Simulation summary

scandium tin lead sulfide (Sc₆SnPbS) (P3m1) was studied in DFT-LDA (remark: doubtful: it includes the strain energy of another functional's geometry), where its energy of mixing from Sc6Sn2S and Sc6Pb2S in the P-3m1 structure equals 0.408 meV/atom.